Computed values

bare Ru(0001) versus amorphous HfO2 with 6.7 OH per nm², initial uptake of tricarbonyl(trimethylenemethane)ruthenium after the inhibitor (dimethylamino)trimethylsilane (100 Pa; a full layer wherever it stays), precursor at 10 Pa
functional: transition-state theory on optB88-vdW//r²SCAN+rVV10 (no better than guessing on published processes)
remark: r2SCAN+rVV10 missed its lab check on sticking probabilities; first steps on ideal surfaces, not a film's selectivity; one patch of a glass that a learned potential made; the limits are for a further step that takes 1 s or no time; this approach missed its lab check on selectivity; uptake on HfO2 is rough; uptake on Ru(0001) is rough
lower limit of log10 of the uptake-rate ratio Ru(0001)/HfO$_2$ at 150 °C: 7.9
lower limit of log10 of the uptake-rate ratio Ru(0001)/HfO$_2$ at 250 °C: 6.4
upper limit of the log10 uptake-rate ratio Ru(0001)/HfO$_2$ at 150 °C: 9.6
upper limit of the log10 uptake-rate ratio Ru(0001)/HfO$_2$ at 250 °C: 10.2